Computed values

- GePPt₅ in P4/mmm, tetragonal, cell parameters taken from Pt₅SnP: GAM DOS within ~0.2 eV of EF 0.440 states/eV per atom
- Ni6AgAl2 in Fmmm, on the lattice of Pd6AgAl2: HSE06 hybrid DFT DOS within ~0.2 eV of EF 0.492 states/eV per atom
- Au₈Li in I4/mmm, tetragonal: r2SCAN+rVV10 DOS within ~0.2 eV of EF 0.267 states/eV per atom
- NiCu6Zn in P4/mmm, +1.5% biaxial strain in the (001) plane, other dimensions held: BLYP DOS within ~0.2 eV of EF 0.351 states/eV per atom